Calculated properties

a shorted capacitor of polar (Pca21) Hf0.5Zr0.5O2 (001) between Ti-ended TiN(111) electrodes, 8 cation planes thick, ordered alloy, rock-salt TiN strained to fit the film, abrupt single-domain model, polarization counted from cubic fluorite, polarized from bottom to top, with one added H atom between cation planes 5 and 6 from the bottom, one per 79 Å², neutral cell, planes counted from the interface that the polarization points away from; r2SCAN+rVV10 (remark: not checked against measurements; the film became distorted at an interface); defect-induced band shift relative to the Fermi level in cation plane 1 0.02 eV; defect-induced band shift relative to the Fermi level in cation plane 2 0.10 eV; defect-induced band shift relative to the Fermi level in cation plane 3 0.17 eV; defect-induced band shift relative to the Fermi level in cation plane 4 0.23 eV; defect-induced band shift relative to the Fermi level in cation plane 5 0.28 eV; defect-induced band shift relative to the Fermi level in cation plane 6 0.13 eV
(0001)-oriented wurtzite Al0.67Sc0.33N between short-circuited titanium-terminated TiN(111) electrodes, 8 cation planes thick, ordered alloy with zigzag chains of the rarer cation, rock-salt TiN strained to fit the film, abrupt single-domain model, polarized from bottom to top, with one N vacancy in the layer of cation plane 5 from the bottom, one per 55 Å², neutral cell, planes counted from the interface that the polarization points away from; r2SCAN+rVV10 (remark: not checked against measurements; the electrode is strained by up to 5.6%); defect-induced band shift relative to the Fermi level in cation plane 1 -0.08 eV; defect-induced band shift relative to the Fermi level in cation plane 2 -0.31 eV; defect-induced band shift relative to the Fermi level in cation plane 3 -0.53 eV; defect-induced band shift relative to the Fermi level in cation plane 4 -0.76 eV; defect-induced band shift relative to the Fermi level in cation plane 5 -1.00 eV; defect-induced band shift relative to the Fermi level in cation plane 6 -0.62 eV
(0001)-oriented wurtzite Al0.67Sc0.33N between short-circuited ruthenium-terminated RuAl(001) electrodes, 8 cation planes thick, ordered alloy with zigzag chains of the rarer cation, CsCl-type RuAl strained to fit the film, abrupt single-domain model, polarized from bottom to top, with one N moved from the film's outermost layer into the electrode at the bottom interface, one per 83 Å², neutral cell, planes counted from the interface that the polarization points away from; r2SCAN+rVV10 (remark: not checked against measurements; the electrode is strained by up to 5.5%); defect-induced band shift relative to the Fermi level in cation plane 1 -0.06 eV; defect-induced band shift relative to the Fermi level in cation plane 2 0.01 eV; defect-induced band shift relative to the Fermi level in cation plane 3 0.03 eV; defect-induced band shift relative to the Fermi level in cation plane 4 0.04 eV; defect-induced band shift relative to the Fermi level in cation plane 5 0.03 eV; defect-induced band shift relative to the Fermi level in cation plane 6 0.02 eV